Calculated properties

When N2Si2Ti3V [P-3m1, no. 164] (lattice parameters set to Ti3VAl2N2 values) is calculated with DFT-HSE06, the density of states within about 0.4 eV of the Fermi level is 0.415 states/eV per atom. When Ge3MoW4 [I4/mcm, no. 140] is calculated with DFT (LDA), the density of states within about 0.4 eV of the Fermi level is 0.612 states/eV per atom. We ran HSE06+D3(BJ) on ordered SnTaS0.5Se3.5 [P3m1, no. 156] (-0.8% (0001) biaxial strain) and found that its density of states within about 0.4 eV of the Fermi level is 0.257 states/eV per atom. When LaWO4 [C2/c] is calculated with DFT-r2SCAN, the density of states within about 0.4 eV of the Fermi level is 0.414 states/eV per atom. When Sc2Ni2Ge3 [Cmcm] (-1% biaxial strain in the (001) plane) is calculated with DFT-r2SCAN, the density of states within about 0.4 eV of the Fermi level is 0.433 states/eV per atom, the energy relative to the unstrained cell is 2.446 meV/atom and the mean in-plane stress, positive in tension is -2.491 GPa. We ran BEEF-vdW on BaSrMg5Hg5 [Pmmm] and found that its density of states within about 0.4 eV of the Fermi level is 0.519 states/eV per atom. We ran DFT-PBEsol on S4TaV [P2/c, no. 13] and found that its density of states within about 0.4 eV of the Fermi level is 0.615 states/eV per atom. We ran DFT-PBEsol on ordered Pt2AgIn0.5Ga0.5 [P4/mmm, no. 123] ((001) plane strained biaxially by +2%, remaining dimensions unchanged) and found that its density of states within about 0.4 eV of the Fermi level is 0.293 states/eV per atom, its energy relative to the unstrained cell is 13.95 meV/atom and its mean in-plane stress, positive in tension is 6.805 GPa. We ran DFT-r2SCAN on ordered TiW0.5Mo0.5Co4 [P3m1, no. 156] (external pressure of 1.5 GPa) and found that its density of states within about 0.4 eV of the Fermi level is 1.079 states/eV per atom, its spin polarisation near the Fermi level is -32.04 % and its largest spin moment on one atom is 1.638 μB. When N2OTi3 [C2/m, no. 12] (lattice parameters set to Ti3C2O values) is calculated with HSE12s, the density of states within about 0.4 eV of the Fermi level is 0.354 states/eV per atom. We ran DFT-PBEsol on Nb3ReSn4W4 [Amm2, no. 38] and found that its density of states within about 0.4 eV of the Fermi level is 0.567 states/eV per atom. When C5Ge7Pb4 [Pm, no. 6] is calculated with DFT-HSE06, the density of states within about 0.4 eV of the Fermi level is 0.198 states/eV per atom.